Calculated properties

1. K3AsTe3 in P213: r2SCAN+rVV10 mean surface energy of the equilibrium shape 0.27 J/m², share of the equilibrium shape on its main form of face 43 %, flatness of the equilibrium shape 1, elongation of the equilibrium shape 1, sphericity of the equilibrium shape 0.95, formation energy of a 5 nm particle -0.787 eV per atom
2. BaRh8Ga6Bi2 in P4/mmm: r2SCAN mean surface energy of the equilibrium shape 0.62 J/m², share of the equilibrium shape on its main form of face 65 %, flatness of the equilibrium shape 3.97, elongation of the equilibrium shape 1, sphericity of the equilibrium shape 0.68, formation energy of a 5 nm particle -0.550 eV per atom
3. tetragonal NdNiBN in P4/nmm: r2SCAN+rVV10 mean surface energy of the equilibrium shape 1.51 J/m², flatness of the equilibrium shape 1.19, elongation of the equilibrium shape 1, sphericity of the equilibrium shape 0.88, formation energy of a 5 nm particle -0.953 eV per atom
4. monoclinic FePd4 in C2/m: r2SCAN mean surface energy of the equilibrium shape 1.50 J/m², share of the equilibrium shape on its main form of face 29 %, flatness of the equilibrium shape 1.06, elongation of the equilibrium shape 1.11, sphericity of the equilibrium shape 0.90, formation energy of a 5 nm particle 0.081 eV per atom
5. Tc5Ge3 in I4/mcm: r2SCAN mean surface energy of the equilibrium shape 1.43 J/m², share of the equilibrium shape on its main form of face 37 %, flatness of the equilibrium shape 1.02, elongation of the equilibrium shape 1, sphericity of the equilibrium shape 0.95, formation energy of a 5 nm particle 0.127 eV per atom
6. tetragonal NaHf8Cu4Si8P4Te2Se2Cl in I4/mmm: r2SCAN+rVV10 mean surface energy of the equilibrium shape 0.43 J/m², share of the equilibrium shape on its main form of face 82 %, flatness of the equilibrium shape 8.6, elongation of the equilibrium shape 1, sphericity of the equilibrium shape 0.48
7. Ba3RuO5 in P4/mmm: r2SCAN mean surface energy of the equilibrium shape 0.62 J/m², share of the equilibrium shape on its main form of face 44 %, flatness of the equilibrium shape 1.44, elongation of the equilibrium shape 1, formation energy of a 5 nm particle -2.306 eV per atom
8. monoclinic LiSc6HfTa2C6Cl6 in C2/m: r2SCAN mean surface energy of the equilibrium shape 0.45 J/m², share of the equilibrium shape on its main form of face 63 %, flatness of the equilibrium shape 4.06, elongation of the equilibrium shape 1, sphericity of the equilibrium shape 0.63, formation energy of a 5 nm particle -1.474 eV per atom